DFT results

r2SCAN meta-GGA predicts that the trigonal Na3AgY4CdF18(11-20) surface (#143) has an E_surf of 0.7 J m⁻².